DFT results

Compound	System	Method	Remark	Result
α-cristobalite SiO2(101) with 4.9 single silanols per nm²	Si atom (in Cl2Si; bonded to 2 Cl, and to O of the surface) of the adsorbed product of the step O-Si(nPr)Cl2* + H → O-SiCl2* + C3H8 (earlier: Si(nPr)Cl3 binds at O-H and loses Cl as HCl), coverage 0.61 per nm²	PBEsol ΔSCF on r2SCAN+rVV10 geometries	its lab check passed, but had no case like this; the product may have lower forms	core-level Si 2p3/2 binding energy (from the vacuum level of the adsorbate-free surface, calibrated to one measured line) 108.66 eV; core-level Si 2p3/2 binding-energy shift (relative to the substrate's own line) 0.26 eV
bare (0001) β-Si3N4	Si atom (in ClH2Si; bonded to 2 H and Cl, and to N of the surface) of reacted SiH2Cl2 (split into ClH2Si (on N and Si) and Cl (on Si)), adsorbed at an areal density of 0.67/nm²	PBEsol ΔSCF on r2SCAN+rVV10 geometries	its lab check passed, but had no case like this; the surface is metastable, as it has a lower form; other products may be lower	core-level Si 2p3/2 binding energy (from the vacuum level of the adsorbate-free surface, calibrated to one measured line) 107.64 eV; core-level Si 2p3/2 binding-energy shift (relative to the substrate's own line) 0.92 eV
clean CoSi2(111) with the surface stacking sequence Si/Co/Si	surface Si atom (bonded to 3 Co, and to N of the adsorbate; 0.1 Å above the adsorbate-free surface's top heavy atom) beside reacted SiH2(NEt2)2 (split into C8H21N2Si (on Co and Si) and H (on Co)), adsorbed at an areal density of 0.91/nm²	PBEsol ΔSCF on r2SCAN+rVV10 geometries	its lab check passed, but had no case like this; other products may be lower	core-level Si 2p3/2 binding energy (from the Fermi level, calibrated to one measured line) 99.69 eV; core-level Si 2p3/2 binding-energy shift (relative to the substrate's own line) 0.11 eV
clean Si(100)-p(2×2) with buckled dimers	surface Si atom (bonded to 3 Si, and to Al of the adsorbate; 0.3 Å below the adsorbate-free surface's top heavy atom) beside intact adsorbed Al(NMe2)3, adsorbed at an areal density of 0.85/nm²	PBEsol ΔSCF on r2SCAN+rVV10 geometries	its lab check passed, but had no case like this	core-level Si 2p3/2 binding energy (from the vacuum level of the adsorbate-free surface, calibrated to one measured line) 104.11 eV; core-level Si 2p3/2 binding-energy shift (relative to the substrate's own line) -0.23 eV
clean NiSi(010) surface (indexed in Pnma with b as the shortest axis)	surface Si atom (bonded to 4 Ni and Si, and to Cl of the adsorbate; level with the adsorbate-free surface's top heavy atom) beside intact adsorbed WOCl4, adsorbed at an areal density of 0.89/nm²	PBEsol ΔSCF on r2SCAN+rVV10 geometries	its lab check passed, but had no case like this; the thin slab distorts; the surface is metastable, as it has a lower form; at best metastable, as a reacted form is lower	core-level Si 2p3/2 binding energy (from the Fermi level, calibrated to one measured line) 100.01 eV; core-level Si 2p3/2 binding-energy shift (relative to the substrate's own line) 0.25 eV
Si0.5Ge0.5(100)-2×1 with 1 ML of H (one on every dimer atom)	surface Si atom (bonded to H, Si and Ge, and to Cl of the adsorbate; level with the adsorbate-free surface's top heavy atom) beside reacted Cl2 (split into Cl (on Ge) and Cl (on Si)), adsorbed at an areal density of 0.82/nm²	r2SCAN ΔSCF on r2SCAN+rVV10 geometries	one random arrangement of the alloy; other products may be lower	core-level Si 2p3/2 binding energy (from the vacuum level of the adsorbate-free surface, calibrated to one measured line) 104.91 eV; core-level Si 2p3/2 binding-energy shift (relative to the substrate's own line) 0.95 eV; initial-state part of the Si 2p3/2 shift (relative to the substrate's own line) 0.44 eV; final-state (screening) part of the Si 2p3/2 shift (relative to the substrate's own line) 0.51 eV
half-monolayer (2×1) phase of O in triply coordinated sites on Mo(110)	Si atom (in C3H9Si; bonded to 3 C, and to O of the surface) of reacted SiMe3(OEt) (split into C3H9Si (on O) and C2H5O (on Mo)), adsorbed at an areal density of 0.89/nm²	r2SCAN ΔSCF on r2SCAN+rVV10 geometries	its lab check passed, but had no case like this; other products may be lower	core-level Si 2p3/2 binding energy (from the Fermi level, calibrated to one measured line) 101.11 eV
bare C54-TiSi2(001)	Si atom (in H7NSi3; bonded to 2 H and N, and to Ti of the surface) of reacted trisilylamine (split into H8NSi3 (on Si and Ti) and H (on Si and Ti)), coverage 0.64 per nm²	PBEsol ΔSCF on r2SCAN+rVV10 geometries	its lab check passed, but had no case like this; the thin slab distorts; the surface is metastable, as it has a lower form; other products may be lower	core-level Si 2p3/2 binding energy (from the Fermi level, calibrated to one measured line) 99.95 eV; core-level Si 2p3/2 binding-energy shift (relative to the substrate's own line) 0.79 eV
clean TiN(100) surface	Si atom (in C4H12NSi; bonded to N and 2 C, and to Ti of the surface) of the adsorbed product of the step SiMe2(NMe2)2 → SiMe2(NMe2)* + NMe2*, adsorbed at an areal density of 0.86/nm²	r2SCAN ΔSCF on r2SCAN+rVV10 geometries	its lab check passed, but had no case like this; the product may have lower forms; the hole is probably overscreened in this small cell	core-level Si 2p3/2 binding energy (from the Fermi level, calibrated to one measured line) 100.08 eV
bare W(110)	Si atom (in C3H9Si; bonded to 3 C, and to 3 W of the surface) of the adsorbed product of the step SiMe3(NMe2) → SiMe3* + NMe2*, coverage 0.88 per nm²	r2SCAN ΔSCF on r2SCAN+rVV10 geometries	its lab check passed, but had no case like this; the product may have lower forms	core-level Si 2p3/2 binding energy (from the Fermi level, calibrated to one measured line) 99.91 eV
hydroxylated (-111) surface of monoclinic HfO2 with 2.3 terminal and 2.3 bridging OH groups per nm²	Si atom (bonded to 3 H and N, and to O of the surface) of intact adsorbed SiH3(NiPr2), adsorbed at an areal density of 0.76/nm²	PBEsol ΔSCF on r2SCAN+rVV10 geometries	its lab check passed, but had no case like this	core-level Si 2p3/2 binding energy (from the vacuum level of the adsorbate-free surface, calibrated to one measured line) 105.78 eV
TaN(100) (cubic, clean, distorted)	Si atom (bonded to 3 C and Cl) of intact adsorbed SiMe3Cl, adsorbed at an areal density of 0.65/nm²	r2SCAN ΔSCF on r2SCAN+rVV10 geometries	its lab check passed, but had no case like this; the thin slab distorts; the surface is metastable, as it has a lower form; the slab is probably too thin, so it may be 0.4 eV off; at best metastable, as a reacted form is lower; the hole is probably overscreened in this small cell	core-level Si 2p3/2 binding energy (from the Fermi level, calibrated to one measured line) 102.52 eV
Ru(0001), with a quarter layer of O in hcp hollows (2×2)	Si atom (in Cl2Si; bonded to 2 Cl, and to O and Ru of the surface) of reacted SiCl4 (split into Cl2Si (on O and Ru) and 2 × Cl (on Ru)), coverage 0.99 per nm²	r2SCAN ΔSCF on r2SCAN+rVV10 geometries	its lab check passed, but had no case like this; other products may be lower	core-level Si 2p3/2 binding energy (from the Fermi level, calibrated to one measured line) 100.80 eV
gaseous bis(bis(trimethylsilyl)amido)tin (Sn(hmds)2)	Si atom (bonded to N and 3 C; one of 4 alike), free gas-phase molecule	HSE06 ΔSCF on r2SCAN+rVV10 geometries	-	core-level Si 2p3/2 binding energy (from the vacuum level, calibrated to one measured line) 105.60 eV; core-level Si 2p3/2 binding-energy shift (relative to Si bonded to 4 H in gaseous SiH4) -1.50 eV
clean Cu(111)	Si atom (bonded to H and 3 N) of intact adsorbed SiH(NMe2)3, adsorbed at an areal density of 1.14/nm²	PBEsol ΔSCF on r2SCAN+rVV10 geometries	its lab check passed, but had no case like this	core-level Si 2p3/2 binding energy (from the Fermi level, calibrated to one measured line) 101.03 eV
Al2O3(0001) (α phase, clean surface)	Si atom (bonded to 3 H and N, and to O of the surface) of intact adsorbed trisilylamine, adsorbed at an areal density of 0.73/nm²	PBEsol ΔSCF on r2SCAN+rVV10 geometries	its lab check passed, but had no case like this; at best metastable, as a reacted form is lower	core-level Si 2p3/2 binding energy (from the vacuum level of the adsorbate-free surface, calibrated to one measured line) 106.87 eV